DFT results

Compound & Case & Theory & Remark & Result \\
\hline
zinc blende GaP & Hf at the Ga position, total magnetic moment 0 μB for q = +1 and 1 μB for q = 0 & DD-r2SCAN & such barriers missed their lab check, and real ones can be far lower & Marcus capture barrier (electron capture at charge +1) 1.35 eV \\
alpha-Ge & In substitutional next to an In substitutional, total magnetic moment 0 μB for q = 0 and 1 μB for q = -1 & HISS & the pair isn't bound at some charges; such barriers missed their lab check, and real ones can be far lower & Marcus capture barrier (electron capture at charge 0) 0.33 eV; Marcus capture barrier (hole capture at charge -1) 0.05 eV \\